yttrium indium telluride (YIn₃Te₆) [P2₁/m] was studied in r2SCAN+rVV10, where its average Y Bader charge equals 1.81 e, its average In Bader charge equals 0.91 e and its average Te Bader charge equals -0.76 e.
Within r²SCAN, yttrium palladium gallium germanide (Y₂Pd₄Ga₃Ge) [P4̄m2] is found to have a shortest Pd–Ga bond length of 2.45 Å, a shortest Pd–Ge bond length of 2.53 Å and a shortest Y–Pd bond length of 3.13 Å.